Simulation summary

Q: What does rev-vdW-DF2 give for RhCl2 on Si-terminated MnP-type RhSi(011), axes b < a < c (remark: some starts fell apart, so it may be short-lived)?
A: The nearest surface Si distance from adsorbate Rh is 2.22 Å, the shortest bond from adsorbate Rh to surface Rh is 2.65 Å, the nearest surface Rh distance from adsorbate Cl is 2.60 Å and the longest Rh-Cl bond length in the adsorbate is 2.37 Å.